Task: estimate the CCSD(T)//ωB97X-D3(BJ) result for gaseous OsF5 (name: osmium pentafluoride) (remark: not checked against measurements).
Answer: adiabatic ionization energy 11.29 eV, vertical electron affinity 3.60 eV, adiabatic electron affinity (EA_a) 4.23 eV and anion vertical electron detachment energy (VEDE) 4.98 eV

Task: estimate the HSE06 on r2SCAN geometries result for an O atom (bonded to 3 Ga; 3.81 Å from the defect) at an O vacancy (charge +2; the missing O was bonded to 2 In and 2 Ga; nearest metals Ga at 1.7 Å, Ga at 2.2 Å, In at 2.5 Å, In at 2.9 Å and Ga at 3.1 Å) in non-crystalline In-Ga oxide of metal composition In:Ga = 1:5 (remark: such values missed their lab check; a learned potential made the glass; includes a lasting rearrangement of the glass).
Answer: ¹⁷O quadrupole coupling C_Q (eQV_zz/h) 5.14 MHz

Task: estimate the rev-vdW-DF2 result for the band of the rock of CH3 bonded to N (mixed with the antisymmetric N-C stretch of CH3 bonded to N; the 3rd highest in wavenumber of 3 such; 2 modes per cell) at the reacting site after the step Si-H* + Mo(NtBu)2(NMe2)2 → Si-Mo(NtBu)2(NMe2)* + HNMe2 on dimerized Si(100) slab (2×1 reconstruction, one terminal H per dimer atom) (1.2 nm² cell) (remark: not checked against measurements; the product may have lower forms).
Answer: IIR per cell (E ⊥ surface) 0.0 km/mol

Task: estimate the r2SCAN molecular dynamics result for the recoil ejection of SiF2 from the surface of α-quartz (SiO2) (0001) with 9.7 geminal SiOH/nm², 6.3 OH/nm² replaced by F (kick along the outward normal to the group SiF2 as a whole, which has 2 Si-O bonds to the surface and whose Si lies 1.28 Å below the highest atom, 1.44 nm² cell at 0 K, one trajectory after a recoil of 17.77 eV, the departing fragment being the kicked atoms with any ligands that hung on them, less any that have broken away) (remark: may be off, as the trajectory didn't conserve energy well).
Answer: m_sph of the departing fragment at t = 7.51 fs 0.00 μB, m_sph of the departing fragment at t = 16.49 fs 0.00 μB, m_sph of the departing fragment at t = 26.23 fs 0.00 μB, m_sph of the departing fragment at t = 42.73 fs 0.00 μB, m_sph of the departing fragment at t = 84.73 fs 0.00 μB and m_sph of the departing fragment at t = 200.23 fs 0.00 μB

Q: What does rev-vdW-DF2 give for the reaction CHNH2* → CHNH* + H* on Al-terminated D023-ZrAl3(110)?
A: The stretched N-H bond length in the TS geometry (bond breaking) is 1.26 Å, the abs(ν_imag) at the TS, rigid slab is 850 cm^-1, the net adsorbate charge at the transition state from Bader analysis is -1.55 e and the zero-point energy contribution to the forward activation barrier is -0.18 eV.

Task: estimate the r2SCAN + T-matrix and Boltzmann transport result for interstitial B in diamond-cubic Ge (space group Fd-3m) (charge -1, no free-carrier scattering) (remark: this method missed its lab check on dopants that give free carriers; rough, as its electronic state depends on the k-points).
Answer: defect concentration for a 10% reduction in lattice thermal conductivity at 300 K 5.2e+18 cm^-3 and defect concentration for a 50% reduction in lattice thermal conductivity at 300 K 8.4e+19 cm^-3

Q: What does HSE06 on r2SCAN geometries give for an O atom (bonded to 3 Ga; 3.26 Å from the defect) at interstitial H (charge -1; as a hydroxyl; nearest metals Zn at 2.4 Å, Ga at 2.4 Å, Ga at 2.4 Å, Zn at 2.5 Å and Ga at 2.6 Å) in non-crystalline Ga-Zn oxide of metal composition Ga:Zn = 2:1 (remark: such values missed their lab check; a learned potential made the glass; metals trap two of the electrons; includes a lasting rearrangement of the glass)?
A: The ¹⁷O quadrupole coupling C_Q (eQV_zz/h) is 6.53 MHz.

Q: What does r2SCAN+rVV10 give for the band of the Ga-O stretch of OH bonded to Ga (the lower in wavenumber of 2 such; one mode per cell) at the reacting site before the step O-H* + O-ZnEt* → (O)2Zn* + C2H6 (earlier: ZnEt2 binds at O-H and loses Et as C2H6) on amorphous InGaZnO4 with 6.9 OH/nm² (1.2 nm² cell) (remark: such values missed their lab check in r2SCAN+rVV10; one small patch, and a learned potential made the glass)?
A: The vibrational frequency in the harmonic approximation is 622 cm^-1.